Computed values

Formula	Space group	Case	Theory	Electron affinity [eV]
VO(S2O7)(SO4)	P-1	(01-1) slab, outermost layer O, subsurface 2 O, S, O, VO, O, O, O and S, from the bulk band edges	r2SCAN+rVV10	8.93